First-principles data

NdIrGe3H [Cm, monoclinic] by r2SCAN → E_form -0.46 eV atom⁻¹
YBi2O4F [P4/mmm] by HSE06+D3 → volume per atom 14.9 A^3/atom
SbO(AsO4) [C2/c, monoclinic] by r2SCAN+rVV10 → mass density 4.97 g/cm³, energy relative to the most stable decomposition products -51 meV per atom, cohesive energy 4.30 eV atom⁻¹
NdTmS3 [Cmcm, orthorhombic] by a learned potential, on slabs that it relaxed and DFT didn't → area-weighted surface energy of the Wulff shape (MLIP-relaxed slabs, no DFT relaxation) 0.83 J/m^2, Wulff area fraction of the main facet family from slabs relaxed with a machine-learning potential but not with DFT 36 %, Wulff shape flatness (MLIP-relaxed slabs, no DFT relaxation) 1.06, elongation of the Wulff construction from slabs optimized with a machine learning interatomic potential but not with DFT 1.13, equilibrium morphology sphericity (slabs optimised by ML potential, not by DFT) 0.90